Calculated properties

[HISS] AcOH (space group R-3m), (10-10)-oriented surface, 6.0 Å slab (remark: doubtful: it includes the strain energy of another functional's geometry): surface energy = 1.16 J/m²
[r2SCAN] Y2FeZnC (space group P4/mmm), Co substituting for Fe, 1 in 6: density of states within about 0.4 eV of the Fermi energy = 0.426 states/eV per atom